DFT results

Task: estimate the HSE06 result for Al2NiRh in Cmmm, orthorhombic (remark: doubtful: it relaxed to a cell whose proportions differ from the given one's by over 8%).
Answer: theoretical band gap 0.00 eV

Task: estimate the PBEsol+DMFT result for MoN in P63/mmc, hexagonal (at p = 6 GPa).
Answer: largest lasting moment of a d shell in the paramagnet 0.109 μB, largest instantaneous moment of a d shell 1.666 μB and mass enhancement of the quasiparticles 1.109

Q: What does LDA give for AsNb in R3m, rhombohedral (in the unit cell of ZrAs)?
A: The density of states within about 0.2 eV of the Fermi level is 1.014 states/eV per atom and the mean Fermi velocity is 2.993 10⁵ m/s.

Q: What does PET-OMAD-S (machine-learned potential) give for Ti2Al in P63/mmc?
A: The elastic constant C44 is 58.81 GPa, the Poisson's ratio (Hill average) is 0.265, the longitudinal speed of sound in a polycrystal is 6.625 km/s, the transverse speed of sound in a polycrystal is 3.746 km/s and the elastic Debye temperature is 491.4 K.

Task: estimate the HSE06 result for AlCuTe2 in I-42d, tetragonal.
Answer: volume 27.7 Å³/atom

Q: What does PET-OMAD-S (machine-learned potential) give for Hf2Zr4BC3 in C2?
A: The formation energy is -0.69 eV/atom.

Q: What does HSE06 give for Mo6TiW4Zr in C2/m, monoclinic?
A: The theoretical band gap is 0.00 eV.

Task: estimate the r2SCAN+D3(BJ)-ATM result for Cs2Li2Cd2Te3Se in C2.
Answer: static dielectric constant 9.7

Task: estimate the PET-OMat-S+D3(BJ) (machine-learned potential) result for In2Al5As7 in I-4m2.
Answer: elastic constant C44 45.08 GPa, Poisson's ratio (Hill average) 0.282, Vickers hardness (empirical estimate) 5.182 GPa, longitudinal speed of sound in a polycrystal 5.102 km/s, transverse speed of sound in a polycrystal 2.811 km/s and elastic Debye temperature 322.1 K

Task: estimate the PBEsol result for B2Ba2CaO6 in C2/m, monoclinic.
Answer: static dielectric constant 12.7

Q: What does PBEsol give for CuNiRhTa in I-4m2, tetragonal?
A: The volume is 13.1 Å³/atom.

Q: What does HSE06 give for AlLaLi2O4 in I-42m, tetragonal?
A: The formation energy is -2.91 eV/atom.